First-principles data

When CrF$_{6}$GaIn in C2, No. 5 is calculated with r2SCAN+U, the μ$_{0M}$ is 0.31 T. We ran r2SCAN+rVV10 on Ba4As2Se in Fd-3m and found that its linear pressure coefficient of E$_{g}$ is -8.0 meV/GPa, its calculated bandgap volume deformation potential α$_{V}$ is 0.22 eV, its calculated derivative of the smallest direct gap with respect to ln V is 0.22 eV and its hydrostatic bulk modulus is 27.7 GPa. When Cs5Am2S4ICl8 in Immm is calculated with r2SCAN+rVV10, the conduction-band effective mass along c is 27 m_e. We ran r²SCAN on V2Fe3Zn in P4/mmm and found that its maximum spin moment within an atomic sphere is 2.41 μB.